Simulation summary

CaLa5Te8 (I-4) | r2SCAN+rVV10 | mean Bader effective charge Q_B of Ca 1.47 e | mean Bader effective charge Q_B of La 1.66 e | mean Bader effective charge Q_B of Te -1.22 e